perovskite LaErO3, stress-free, space group Pnma, pseudocubic axes a ≤ b ≤ c, single domain at 0 K and fixed strain | r2SCAN+rVV10 with PBEsol's Born charges and ε∞ (remark: not checked against measurements) | permittivity between fields of ±1 MV/cm (along c) 42.9 | polarization induced by 1 MV/cm (along c) 3.71 μC/cm² | energy density stored at 1 MV/cm (along c) 1.85 J/cm³
dimerized Si(100) (2×1) with a monolayer of Cl, one on each dimer atom, surface Si atom (bonded to 4 Si and Cl; 2.9 Å below the adsorbate-free surface's top heavy atom) beside intact adsorbed 1,3-dimethylimidazol-2-ylidene, surface concentration Γ = 0.85 nm⁻² | r2SCAN on r2SCAN+rVV10 geometries (remark: a bond of the surface opens) | Bader charge of Si (ground state) 0.54 e | Bader charge of Si (with the core hole, counting its charge) -1.02 e
free pair of neutral magnesium and calcium atoms, lowest state found, φ defined by V(r) = (Z_1Z_2e²/4πε_0r)φ(r) | scalar-relativistic r2SCAN (remark: not checked against measurements) | screening function (0.125 Å apart) 0.431 | screening function (0.15 Å apart) 0.377 | screening function (0.2 Å apart) 0.290 | screening function (0.25 Å apart) 0.227 | screening function (0.3 Å apart) 0.184 | screening function (0.35 Å apart) 0.154
amorphous Al2O3 with 7.2 OH per nm², Mo(CO)6 adsorbed on a full inhibitor layer of benzotriazole (bound by benzotriazole + OH* → C6H4N3* + H2O; 3.6 per nm²), less one molecule per cell,, 1.11 nm² cell | transition-state theory on optB88-vdW//r2SCAN+rVV10 (remark: not checked against measurements; one patch of a glass that a learned potential made; the slab has a lower form; with estimated vibrations) | Arrhenius activation energy of molecular desorption (250 °C) 0.79 eV | log10 of the rate constant of molecular desorption in s⁻¹ (150 °C) 7.0 | log10 of the rate constant of molecular desorption in s⁻¹ (250 °C) 8.8 | log10 of the rate constant of molecular desorption in s⁻¹ (350 °C) 10.0
m-HfO2, interstitial Au atom, charge state 0, total spin 1/2, approximate point group C1 | HSE (remark: this charge is never the stable one) | net spin on all the Au atoms 0.29 electrons | net spin on all the Hf atoms 0.17 electrons | net spin on all the O atoms 0.54 electrons
the reaction CH3CHCH* → CH2CHCH* + H* on Al/Ir-terminated IrAl(110) | harmonic transition-state theory on optB88-vdW//rev-vdW-DF2 (remark: the same calculation in rev-vdW-DF2 missed its lab check on barriers) | log10 of the forward rate constant in s⁻¹ (200 °C) 3.5 | log10 of the forward rate constant in s⁻¹ (300 °C) 5.2 | log10 of the forward rate constant in s⁻¹ (400 °C) 6.4 | log10 of the backward rate constant in s⁻¹ (300 °C, per site at unit coverages) 4.4
Zr7As4 in C2/m, monoclinic, relaxed using the r2SCAN functional, b the shortest axis and a the longest | r2SCAN + Boltzmann transport with a constant relaxation time (remark: this method missed its lab check on Hall coefficients for a constant mean free path; a component's sign depends on the scattering that is assumed; so anisotropic that a polycrystal's value can lie far from the mean) | ordinary weak-field Hall coefficient at 295 K (negative if electron-like) (averaged over directions) 4.75 ×10⁻¹⁰ m³/C
perovskite CaTiO3 with 2 Ga for Ti and 1 O vacancy in 8 formula units, lowest arrangement found, stress-free, space group Pm | DD-PBE0 on r2SCAN+rVV10 geometries (remark: not checked against measurements) | theoretical band gap 4.04 eV
formation of [VO2Cl2]⁻ from [VO2Cl(OH)]⁻, Cl⁻ and H⁺ in aqueous solution with release of H2O | ωB97M-V/SMD//B3LYP-D4 with no outer waters and a literature proton hydration energy (remark: not checked against measurements, and ωB97M-V/SMD's mean absolute error on binding constants is 8.1 log units) | log10 of the equilibrium constant at 25 °C 4.5 | standard Gibbs energy of reaction at 25 °C -25.7 kJ/mol
anatase TiO2 in I41/amd, tetragonal, Si incorporated on the O sublattice, under the most favourable growth conditions for the dopant, Δμ_Si = -1.08 eV and Δμ_O = -3.99 eV relative to the elemental phases | r2SCAN with HSE06 band edges (remark: an unsure finite-size correction; not checked against measurements) | formation energy with Fermi level at valence band top (charge +6) -19.04 eV | formation energy with Fermi level in mid gap -8.14 eV
CHC adsorbed on the Si-precovered (10.4 nm⁻²), Ni/Si-terminated (111) surface of NiSi, 1.16 nm² surface supercell | RPBE//rev-vdW-DF2 (remark: the same calculation in rev-vdW-DF2 missed its lab check on clean surfaces) | formation energy (against CH4(g) and H2(g)) 3.52 eV | change in adsorption energy from the clean surface (positive if weaker) -0.13 eV
wurtzite AlN with Zn on 8.33% of the cation sites and Zr on 8.33% of the cation sites, (0001) film at -2% biaxial strain, one quasi-random Al40Zn4Zr4N48 cell | r²SCAN (remark: the same calculation in r2SCAN+rVV10 missed its lab check) | optical permittivity perpendicular to c 4.66 | optical permittivity along c 4.97
H_i near the a-Al2O3/a-InGaZnO4 interface, within amorphous InGaZnO4, 0.5 Å off interface 1, attached to 1 O in charge state q = +1, to 1 Ga and 1 Zn in charge state q = -1, electron chemical potential at the VBM of a-InGaZnO4, H2 molecules as reference | HSE (remark: one site in one model; not checked against measurements) | formation energy (charge +1) -3.71 eV | formation energy (charge 0) 2.40 eV | formation energy (charge -1) 4.25 eV
bare W(100) surface, one impact of a neutral 15 eV He atom, θ = 0° from the surface normal, impact parameters b1 = 1.41 Å and b2 = 1.74 Å (both top-layer W), T_slab = 0 K, depth = 0 at the topmost host atom, negative above | r2SCAN molecular dynamics (remark: one trajectory, not a mean) | gain in potential energy (at 17.5 fs) 14.50 eV | gain in potential energy (at 18.6 fs) 12.21 eV | gain in potential energy (at 25.7 fs) 4.76 eV | gain in potential energy (at 31.4 fs) 0.92 eV | gain in potential energy (at 34 fs) 0.63 eV | gain in potential energy (at 39.2 fs) 0.67 eV
c-C(CH2CH3)CCHCHCH/Ru(10-15) | r2SCAN+rVV10//rev-vdW-DF2 (remark: the same calculation in rev-vdW-DF2 missed its lab check) | formation energy (against CH4(g) and H2(g)) 5.24 eV
gas-phase reaction BiH2(SMe) → BiH2 + SMe | a collision-limit estimate on ωB97M(2)//PBE0-D3(BJ) (remark: not checked against measurements) | log10 of an upper bound on the high-pressure rate constant in s⁻¹ (200 °C) -5.2 | log10 of an upper bound on the high-pressure rate constant in s⁻¹ (300 °C) -1.3 | log10 of an upper bound on the high-pressure rate constant in s⁻¹ (400 °C) 1.5